When orthorhombic Si4TaTi [F222] is calculated with DFT (PBE), the volume is 14 Å³/atom.
We ran DFT (PBEsol) on ScAuP [P-62m] and found that its formation energy per atom is -0.8 eV/atom.
We ran DFT (PBEsol) on Li7TaO6 [R3] (+1.5% biaxial strain in the (0001) plane, other dimensions held) and found that its calculated smallest direct gap is 4.516 eV.
We ran DFT (r2SCAN) on monoclinic O8Ta3V [P2/m] (-1% isotropic strain within the (001) plane) and found that its density of states within about 0.4 eV of the Fermi energy is 0.323 states/eV per atom, its spin polarisation in the vicinity of the Fermi level is 38.56 %, its largest atomic spin magnetic moment is 2.255 μB and its mean in-plane stress (negative in compression) is -2.134 GPa.